With DFT (PBEsol), we obtain for polar Pca2₁ Hf0.5Zr0.5O2 containing Gd on 12.5% of cation sites together with compensating O-site vacancies on 3.12% of O sites (ε_biax = +2%, (001) film, one Hf14Zr14Gd4O62 SQS, monodomain, axes: 1 long, 3 along P (P = 0 in fluorite)) (remark: not checked against measurements) a C44 of 68 GPa, a C55 of 49 GPa and a C66 of 82 GPa.